First-principles data

[DFT-HSE06] Sr5Bi3 in P63/mcm, Eu substituting for Sr (14-fold site), 1 in 20 (remark: doubtful): net spin magnetization integrated over the cell = 7 μ_B